DFT results

Calculations on the recoil ejection of Hf from the surface of reconstructed bare monoclinic HfO2(001) with O then replaced by S at 8.5 per nm² (outward normal kick, Hf site with 2 Hf-O and 4 Hf-S bonds to the surface, 1.38 Å down from the uppermost atom, 1.06 nm² surface cell at 0 K) with r2SCAN yield a mean length of its Hf-O bonds to the surface (before the kick) of 2.17 Å, a mean length of its Hf-S bonds to the surface (before the kick) of 2.50 Å, a Bader charge of the kicked Hf (before the kick) of 2.27 e, a mean Bader charge of the O bonded to it (before the kick) of -1.33 e and a mean Bader charge of the S bonded to it (before the kick) of -1.08 e.